When Co3Be2B (space group Cmmm, no. 65) is calculated with DFT (r2SCAN), the bulk modulus is 251 GPa.
We ran DFT (r2SCAN) on La2HfPd9 (space group P4/mmm) and found that its density is 11.12 g/cm³, its energy above competing phases is 6 meV/atom, its cohesive energy is 5.10 eV/atom and its states at Fermi level is 0.22 per eV per atom.